* wurtzite GaN in P6_3mc, Li at the Ga position next to Sc at the Ga position, charge -1, spin 1/2, about C1 symmetry, nucleus: Li with 4 N at 1.95 to 2.36 Å, part of the defect, 2.36 Å from the atom with the most spin: r2SCAN on HSE06 geometries ⁷Li Fermi contact coupling A_iso -7.64 MHz, anisotropic ⁷Li hyperfine constant b (A∥ = a + 2b) 2.45 MHz, nuclear quadrupole coupling constant of lithium-7 -0.36 MHz, ∫(ρ↑ − ρ↓) dV over the atom's Voronoi cell 0.018 electrons
* polar orthorhombic (Pca21) Hf0.5Zr0.5O2 with Ti on 12.5% of the cation sites, (001) film at 0% biaxial strain, one quasi-random Hf14Zr14Ti4O64 cell, lowest unconstrained path found for polarization reversal in 32 formula units: PBEsol (remark: not checked against measurements) polarization reversal barrier 33.1 meV per formula unit
* Ge on Ti's site in amorphous Ti47N33O20, mean over sites: r2SCAN (remark: not checked against measurements; a learned potential made the glass) substitution energy relative to bulk Ge and bulk Ti 4.75 eV
* rupture of the Sn–N linkage of SnF3-NHSn(OH)3, a molecular model of the oxidised tin nitride surface, by the F⁻ anion in aqueous medium, 3 additional explicit H₂O, etchant at 1 mol L⁻¹, path starting with binding of the new group at the metal center: PBE0-D3(BJ)/SMD//B3LYP-D4 (remark: this method missed its lab check; a lower path may exist; the metal has fewer neighbors than in many solids, so may react far more easily than its film; the metal may hold too few waters; ωB97M-V's barriers on metals are below measured ones; forms with a further bridge, which can be much lower, were left out) activation free energy at 25 °C (largest rise from the reactants or any earlier minimum) 111.5 kJ mol⁻¹, decadic logarithm of the Eyring–Polanyi rate per bond in s⁻¹ at 25 °C with etchant at 1 mol dm⁻³ -6.7
* Ni2Si in Pnma, Ar trapped at a vacancy of Ni, the lowest of the inequivalent Ni sites, Ar next to 10 Ni and 6 Si: r2SCAN partial charge on argon from Bader analysis -0.21 e, argon atomic volume V from Bader partitioning 13.3 Å^3
* amorphous Ga-Zn-O with Ga:Zn = 2:1, O atom (bonded to 1 Ga and 2 Zn; 2.62 Å from the defect) at an O vacancy with one H 2.2 Å away (charge -1; as H on metal; the missing O was bonded to 2 Ga and 1 Zn; the metals nearest to the vacant site are Ga at 1.2 Å, Zn at 1.9 Å, Ga at 2.4 Å, Ga at 2.7 Å and Zn at 3.1 Å): r2SCAN (remark: not checked against measurements; a learned potential made the glass; metals trap two of the electrons; without the cell's charged background, about 0.2 eV higher per unit of positive charge; with the core hole its sign may differ) ΔEB(O 1s, initial state) with respect to the pristine-film O average -0.23 eV, initial-state oxygen 1s core-electron binding energy minus that of the same atom without the defect 0.16 eV
* bixbyite Y2O3, Ca at the Y position next to Zr at the Y position, charge +1, spin 1/2, on the Y site with 6 O at a mean 2.28 Å and the Y site with 6 O at a mean 2.28 Å, about C1 symmetry, nucleus: Y with 6 O at 2.17 to 2.54 Å, 2.54 Å from the atom with the most spin: HSE06 (remark: the isotropic part lacks core polarization) smallest-magnitude principal value of the ⁸⁹Y hyperfine tensor 4.58 MHz, ⁸⁹Y HFC principal value (middle in magnitude) 10.6 MHz, ⁸⁹Y HFC principal value (largest in magnitude) 10.8 MHz
* vitreous Hf2Si2O5N2, one He atom, at one cell's bottleneck, in a ring of 3 Hf, 2 Si, 2 N and 3 O atoms, centred 1.93 Å from the nearest atom of the undisturbed glass, closest contact He to O 2.08 Å: transition-state theory on r2SCAN+rVV10 (remark: not checked against measurements; a learned potential made the glass; uncertain by an order of magnitude or more; a real film may be far more permeable) log10 permeability coefficient (mol m⁻¹ s⁻¹ Pa⁻¹) for that cell at 25 °C, dilute gas -28.4, log10 permeability coefficient (mol m⁻¹ s⁻¹ Pa⁻¹) for that cell at 200 °C, dilute gas -22.8, log10 permeability coefficient (mol m⁻¹ s⁻¹ Pa⁻¹) for that cell at 400 °C, dilute gas -20.0, log10 permeability coefficient (mol m⁻¹ s⁻¹ Pa⁻¹) for that cell at 900 °C, dilute gas -17.2
* (OH + H)/Ge(100)-(2×1) (one pair per dimer, all OH on one side of the row), surface Ge atom (bonded to 3 Ge, and to N of the adsorbate; 1.6 Å below the adsorbate-free surface's top heavy atom) beside reacted Hf(NMe2)4 (turned into C8H26HfN4O (with H2O from the slab, on Ge and O)), coverage = 0.78/nm2: PBEsol ΔSCF on r2SCAN+rVV10 geometries (remark: its lab check passed, but had no case like this; a 3p hole stands in for the 3d one; other products may be lower) EB(Ge 3d5/2) (adsorbate-free surface E_vac = 0, calibrated to one experimental line) 34.24 eV, XPS chemical shift of Ge 3d5/2 from the substrate component 0.37 eV
* amorphous Ga-Zn-O with Ga:Zn = 1:2, O atom (bonded to 1 Ga and 3 Zn; 3.13 Å from the defect) at interstitial H (charge -1; as H on metal; nearest metals Zn at 1.6 Å, Zn at 1.7 Å, Zn at 2.9 Å, Zn at 3.1 Å and Ga at 3.2 Å): r2SCAN (remark: not checked against measurements; a learned potential made the glass; usually not the lowest form at this charge; without the cell's charged background, about 0.2 eV higher per unit of positive charge; with the core hole its sign may differ) ΔEB(O 1s, initial state) with respect to the pristine-film O average 0.45 eV, initial-state oxygen 1s core-electron binding energy minus that of the same atom without the defect 0.14 eV
* Ga-site vacancy with H added, near the interface of pseudomorphic Al0.25Ga0.75N on GaN(0001), 4.2 Å into the Al0.25Ga0.75N from interface 1, the Ga face, (0001), of GaN against Al0.25Ga0.75N: HISS (remark: one site in one model; the defect moves or rebonds away from this site; a broken-symmetry spin state; the same calculation in HSE06 missed its lab check) +4/+1 CTL relative to the GaN VBM 0.72 eV
* reaction RuCp2* → Ru(Cp)* + (Cp)* on Ru(10-15) precovered with 8.9 CO per nm², lateral cell area: 1.69 nm²: harmonic transition-state theory on RPBE//rev-vdW-DF2 (remark: an adsorbate's ring lies on the surface, and has nearly left its metal; the saddle has no imaginary mode on a rigid slab; may be too fast, as any rise to the separated fragments isn't counted; the reactant is unbound in this method, so this means little) log10 k_fwd (s⁻¹) at 200 °C 0.5, log10 k_fwd (s⁻¹) at 300 °C 2.6, log10 k_fwd (s⁻¹) at 400 °C 4.1
* m-ZrO2, La at the Zr position next to Nb at the Zr position, charge +1, spin 1/2, about C1 symmetry, nucleus: Zr with 7 O at 2.01 to 2.50 Å, 2.21 Å from the atom with the most spin: HSE06 (remark: a lower, rearranged state exists; the isotropic part is numerically unsure by about 3 MHz; the isotropic part lacks core polarization) a_iso(⁹¹Zr) 16.4 MHz
* pristine Ir(111), band of the antisymmetric C-H stretch of CH3 bonded to Al and Ir (the lower in wavenumber of 2 such; one mode per cell) at the reacting site before the step Cl* + AlMe2* → AlMe2Cl (earlier: AlMe2Cl monomer dissociates at its bond to Cl), A_cell = 1.0 nm²: r2SCAN+rVV10 (remark: such values missed their lab check in r2SCAN+rVV10) ν̃_harm 3026 cm^-1, fundamental frequency in the Morse oscillator model 2894 cm^-1, harmonic frequency ω of the deuterated analog (D for H) 2241 cm^-1
* Ni in Fm-3m, interstitial B, ferromagnetic, under 1 bar each of B2H6 and H2, if no compound forms: r2SCAN on rescaled RPBE geometries (remark: the same calculation in RPBE missed its lab check on heats of solution; this functional tends to overestimate metals' moments; beyond the dilute limit, so only a formal value) log10 of the boron solubility (atoms per host atom) at 100 °C -1.5, log10 of the boron solubility (atoms per host atom) at 400 °C 1.4, log10 of the boron solubility (atoms per host atom) at 800 °C 2.9
* wurtzite AlN in P63mc, Zr on Al's site, charge -1, 2 unpaired electrons, no free-carrier scattering, 1e20 defects/cm³: PBEsol (partly with r2SCAN force constants) + T-matrix and Boltzmann transport (remark: the same calculation in r2SCAN missed its lab check on dopants that give free carriers; leaves out scattering by the defect's spin or reorientation; from a small supercell, whose images affect the defect strongly) average mass-only phonon-defect scattering rate at 2 THz 0.98 ns⁻¹, average mass-only phonon-defect scattering rate at 3 THz 7.7 ns⁻¹, average mass-only phonon-defect scattering rate at 4 THz 53 ns⁻¹, average mass-only phonon-defect scattering rate at 6 THz 150 ns⁻¹, average mass-only phonon-defect scattering rate at 8 THz 63 ns⁻¹, average mass-only phonon-defect scattering rate at 12 THz 58 ns⁻¹
* an N dangling bond (backed by three Ga) near the interface of HfO2 on GaN(0001), 1.2 Å into the GaN from interface 2, the N face, (000-1), of GaN against HfO2, total charge +1, reaction: among the atoms of N-H + H on an anion, a step that breaks N-H and O-H and forms N-H and O-H: HSE06 (remark: one path at one site in one model; a more direct path may be much lower; not checked against measurements) ETS relative to isolated DB⁰ + H2(g) + h⁺ at the GaN VBM -2.69 eV
* additional O atom in a-Ti38B25N37, one cell, ground-state site, nearby Ti at 1.93, 2.04 and 2.08 Å: r2SCAN (remark: a most stable site has a host atom moved to another place, and a lower one may have been missed; a learned potential made the glass) O net atomic charge (Bader partitioning) -1.28 e, est. partial vol. of O 6.4 Å^3, largest single-atom displacement in the host matrix (species: N) 3.44 angstrom
* product complex of the gas-phase ligand exchange Ni(dmap)2 + AlH3 → NiH(dmap) + AlH2(dmap), singlet; dmap: 1-dimethylamino-2-propoxide: ωB97X-D3(BJ) (remark: spin-contaminated) bond order (Mayer) of the additional O···Al bonding interaction between the reactants 0.65, Hirshfeld group charge Q of the atoms originating from the first reactant 0.05 e
* N DB with two Si back bonds near the Si3N4/Al0.25Ga0.75N interfaces on the polar faces, 2.4 Å into the amorphous Si3N4 from interface 2, the N face, (000-1), of Al0.25Ga0.75N against Si3N4, total charge 0, reaction: N-H + H′2 → N-H′ + HH′: r2SCAN (remark: one path at one site in one model; an end point may not be fully relaxed; more than one step, with one saddle converged; the path dips below its end; not checked against measurements) reverse activation energy 1.16 eV
* α-cristobalite SiO2(101) surface with 4.9 single silanol groups per nm², band of the O-H stretch of hydrogen-bonded OH bonded to Si (2 modes per cell) at the reacting site before the step B-O-H* + HfCl4 → B-O-HfCl3* + HCl (earlier: BCl3 binds at O-H and loses Cl as HCl, then H2O replaces the grafted group's Cl with OH, releasing HCl (twice)), A_cell = 1.6 nm²: r2SCAN+rVV10 (remark: such values missed their lab check in r2SCAN+rVV10; rough for a hydrogen-bonded group) fundamental frequency in the Morse oscillator model 3352 cm^-1
* amorphous-phase In2O3, O atom (bonded to 4 In; 2.84 Å from the defect) at interstitial H (charge -1; as a hydroxyl; nearest metals In at 2.5 Å, In at 2.6 Å, In at 2.7 Å, In at 2.8 Å and In at 2.9 Å): LAK on r2SCAN geometries (remark: such values missed their lab check; a learned potential made the glass; it may ionize in a larger cell; metals trap two of the electrons, and in HSE06 such forms are almost never as stable as charge +1; includes a lasting rearrangement of the glass) electric quadrupole coupling constant C_Q of the O-17 nucleus -2.90 MHz
* a-InGaZnO (In:Ga:Zn = 3:2:1), O atom (bonded to 1 In, 1 Ga and 1 Zn; 3.59 Å from the defect) at an O vacancy (charge 0; the missing O was bonded to 1 Ga and 3 Zn; nearest metals Zn at 1.6 Å, Ga at 1.7 Å, Zn at 2.3 Å, Zn at 2.5 Å and In at 3.2 Å): r2SCAN (remark: not checked against measurements; a learned potential made the glass; with the core hole its sign may differ) ΔEB(O 1s, initial state) with respect to the pristine-film O average 0.20 eV, initial-state oxygen 1s core-electron binding energy minus that of the same atom without the defect 0.21 eV
* wet-etch step in which HF in water breaks the Si-O bond of the SiO2 cluster model SiF3-OSiH3, 1 M etchant, 6 more waters treated explicitly, associative channel: r2SCAN-D4/SMD//B3LYP-D4 (remark: this method missed its lab check; the change with temperature is unreliable; rough, as its top isn't a saddle) decadic logarithm of the Eyring–Polanyi rate per bond in s⁻¹ at 80 °C with etchant at 1 mol dm⁻³ 7.6